Computed values

Formula & Space group & System & Theory & Result & observed \\
\hline
orthorhombic KTaO$_{3}$ & #65 & - & HSE06 & calculated band-gap energy 3.57 eV & KTaO3 (perovskite, Pm-3m): band gap 3.5 eV \\
monoclinic Zr$_{4}$Co$_{3}$NiSi$_{4}$ & #6 & - & OFR2 & density of states within about 0.4 eV of the Fermi energy 0.686 states/eV per atom & - \\
PtPd5As & P4/mmm & +1.5% biaxial strain in the (001) plane & LDA & average volume per atom 15.1 Å³ per atom & - \\
monoclinic CdBH$_{5}$ & #15 & same cell size and shape as ZnBH$_{5}$ & B3PW91 & calculated band-gap energy 4.01 eV & - \\
orthorhombic K$_{2}$Au$_{2}$ZrTe$_{4}$ & #21 & - & LAK & average volume per atom 34.5 Å³ per atom & - \\
Mg2Ge & Pnma & -0.8% biaxial strain in the (001) plane & AM05 & density of states within about 0.4 eV of the Fermi energy 0.226 states/eV per atom & - \\
HfW2CrN2 & P4mm & - & r²SCAN & crystallographic density D$_{x}$ 14.64 g/cm³; mean NN distance 2.131 angstrom; lattice constant a 3.049 angstrom; c 7.636 angstrom; average of the 5 shortest interatomic distances from the Hf site 2.208 angstrom & - \\
tetragonal Sr$_{2}$PbSnO & #123 & - & MS1 & average volume per atom 26.7 Å³ per atom & - \\